Computed values

Si<sub>0.5</sub>Ge<sub>0.5</sub>(100)-2×1 with one H per dimer atom, post-adsorption of 0.8 HCl/nm², 1.23 nm² supercell by r2SCAN+rVV10 (remark: a rebuilt layer, which a real surface needn't reach; from a provisional projection; one random arrangement of the alloy) -> average ICOHP of the Cl-Si bonds for added Cl coordinated to 1 Si -6.94 eV, average covalent bond order ICOBI between Cl and Si for newly added Cl bonded to 1 Si 0.88
Si(111) terminated with 1 ML Cl (one per top Si atom) and carrying an extra 10.4 Cl/nm², 1.15 nm² supercell by r2SCAN+rVV10 (remark: a rebuilt layer, which a real surface needn't reach; from a provisional projection) -> average ICOHP of the Cl-Si bonds for added Cl coordinated to 1 Si -7.08 eV, average covalent bond order ICOBI between Cl and Si for newly added Cl bonded to 1 Si 0.89
restructured a-Si<sub>3</sub>N<sub>4</sub> with NH<sub>2</sub> and NH groups after adsorption of 6.9 HCl molecules per nm², 1.16 nm² supercell by r2SCAN+rVV10 (remark: a rebuilt layer, which a real surface needn't reach; from a provisional projection; one patch of a glass that a learned potential made) -> average ICOHP of the Cl-Si bonds for added Cl coordinated to 1 Si -7.41 eV, average covalent bond order ICOBI between Cl and Si for newly added Cl bonded to 1 Si 0.84